Simulation summary

crystal & symmetry & case & theory & remark & total magnetic moment per atom [Bohr magnetons per atom] \\
\hline
TaV3O8 & R-3 & - & vdW-DF-C09 & - & 0.33 \\
CrRhPd6 & P4/mmm & - & optB86b-vdW & not the ground state; doubtful & 0.19 \\
CoNi4 & I4/m & - & HSE06 & - & 1.06 \\
tetragonal Cu$_8$V & I4/mmm & - & rSCAN & - & 0.31 \\
orthorhombic GaMn$_4$Si$_3$Sr$_2$ & Amm2 & - & PBEsol & - & 0.80 \\
FePd4 & I4/m & spins 120° spiral & AM05 & - & 0.00 \\
YbMnSb2 & P4/nmm & spins up-down-up-down & BLYP & 4f moments left out & 0.00 \\
CuMoO4 & Cmcm & +1.6% uniaxial strain along [100] & PBEsol & - & 0.17 \\
monoclinic K$_2$NiO$_4$Pb & P2/m & spins alternating (010) planes & GAM & - & 0.00 \\
α-nickel(II) molybdate & - & +0.8% biaxial strain in the (100) plane & HSE06 & - & 0.33 \\
monoclinic C$_{14}$H$_{24}$N$_2$NiO$_{15}$P$_4$ & C2/c & at 1.5 GPa & r2SCAN+rVV10 & - & 0.03 \\
orthorhombic Al$_3$Co$_4$Ge & Pmmm & -3% uniaxial strain along [001] & r2SCAN & - & 0.22 \\
monoclinic Co$_2$FeS$_4$ & C2/m & - & PBEsol & - & 0.16 \\
monoclinic Ag$_6$Co$_3$Cu$_6$Ru & Pm & +1% uniaxial strain along [100], other dimensions held & HISS & - & 0.50 \\
Hf3VN & Pm-3m & on the lattice of Hf3TaN & WC & - & 0.00 \\
tetragonal Cu$_2$O$_4$Sc & I4$_1$/a & - & r2SCAN-L & - & 0.14 \\